{"compound": "GeCS₄", "space_group": "I4̄", "system": "on the lattice of GeSiS4", "method": "PBEsol", "average nearest-neighbor distance [Å]": 1.925, "⟨dNN⟩ (C site, 4-fold coordination) [Å]": 1.846}
{"compound": "ordered Cd₀.₅Zn₀.₅S", "space_group": "P4̄m2", "system": "on the lattice of CdZnSe2", "method": "PBE0", "calculated VBM–CBM gap [eV]": 2.85}